Ba<sub>5</sub>SnBi<sub>2</sub> (Pnma) was studied in r²SCAN+rVV10, where its m<sub>e</sub>* along b equals 0.63 mₑ, its electron m* (∥ a) equals 0.80 mₑ and its effective electron mass in the c direction equals 0.89 mₑ.

Within r²SCAN+rVV10, K<sub>4</sub>Y<sub>3</sub>ScS<sub>8</sub> (R-3m) is found to have an ab-plane effective electron mass of 0.69 mₑ and an effective electron mass in the c direction of 1.1 mₑ.

Within r²SCAN, CaBiSbO6 (P-31c) is found to have an ab-plane effective electron mass of 0.43 mₑ and an effective electron mass in the c direction of 0.66 mₑ.

Rb3Y2ScSe6 (C2/m) was studied in r²SCAN+rVV10, where its m<sub>e</sub>* along b equals 0.55 mₑ, its electron m* at 4° relative to the a axis equals 0.57 mₑ and its electron effective mass along a direction 4° from the reciprocal axis c* equals 0.86 mₑ.

CeCrF<sub>5</sub> (C2/c) was studied in r²SCAN+U, where its effective electron mass in the c direction equals 7.5 mₑ and its effective mass of electrons normal to the (100) plane equals 14 mₑ.

Within r²SCAN, WCr<sub>2</sub>Si<sub>6</sub> (C222) is found to have an electron m* (∥ a) of 0.77 mₑ, a m<sub>e</sub>* along b of 0.87 mₑ and an effective electron mass in the c direction of 1.1 mₑ.

claudetite II (As2O3) (P21/c) was studied in r²SCAN+rVV10, where its electron m* at 10° relative to the a axis equals 0.62 mₑ, its m<sub>e</sub>* along b equals 1.1 mₑ and its electron effective mass along a direction 10° from the reciprocal axis c* equals 2.4 mₑ.

C<sub>6</sub>H<sub>16</sub>Br<sub>4</sub>N<sub>2</sub>Pb (P2<sub>1</sub>/c) was studied in r²SCAN+rVV10, where its m<sub>e</sub>* along b equals 0.33 mₑ and its effective electron mass in the c direction equals 0.36 mₑ.

Within r²SCAN, Cs2Zn3SiP4 (C222) is found to have an effective electron mass in the c direction of 0.19 mₑ, an electron m* (∥ a) of 0.19 mₑ and a m<sub>e</sub>* along b of 21 mₑ.

Within r²SCAN, Cu<sub>3</sub>InO<sub>6</sub> (Cmmm) is found to have an effective electron mass in the c direction of 1.1 mₑ, a m<sub>e</sub>* along b of 4.3 mₑ and an electron m* (∥ a) of 6.2 mₑ.

Within r²SCAN+rVV10, BaSe<sub>2</sub>F<sub>10</sub> (C2/c) is found to have an electron m* at 3° relative to the a axis of 2.2 mₑ, a m<sub>e</sub>* along b of 3.7 mₑ and an electron effective mass along a direction 3° from the reciprocal axis c* of 4.0 mₑ.